DFT results

Within PBEsol, orthorhombic Mn2Mo2Cr3Ru (Pmmm) (under an applied pressure of 3 GPa) (remark: doubtful) is found to have a lattice constant a of 2.957 Å, a length of lattice vector b of 4.100 Å, a unit cell dimension c of 8.250 Å, a ρ of 9.279 g/cm3, a mean NN distance of 2.502 Å and a minimum first-shell distance around Mn of 2.514 Å.
Within PBEsol, hexagonal Cu6CoNi (P-6m2) is found to have a cell volume per atom of 11 Å3/atom.
rhombohedral KRuBi2O6 (R3) ((0001) in-plane biaxial strain of -3.6%) was studied in r2SCAN, where its mean density of states in a window of roughly ±0.2 eV centred on EF equals 0.338 states/eV per atom, its spin polarization near EF equals -38.49 % and its largest atomic spin magnetic moment equals 1.711 μB.
β-Mn-type Mo3Al2C was studied in r2SCAN, where its mean density of states in a window of roughly ±0.4 eV centred on EF equals 0.629 states/eV per atom.